r2SCAN+rVV10 gives initially bare Si0.5Ge0.5(100), with buckled dimers (p(2×2)), after adsorbing 6.5 HF per nm² (1.23 nm² cell) (remark: a rebuilt layer, which a real surface needn't reach; from a provisional projection; one random arrangement of the alloy) an ICOHP_avg of unbroken back bonds to Ge and Si (pre-modification, surface Si that bonds to 1 added H) of -5.36 eV and a bond-averaged ICOHP after surface treatment for the surviving backbonds to Ge and Si of a surface Si atom with 1 newly attached H of -5.61 eV.